| Crystal | Symmetry | Functional | Mean atomic volume [Å³/atom] |
|---|---|---|---|
| Ag2PbGeS4 | Pmn21 | r2SCAN | 24.2 |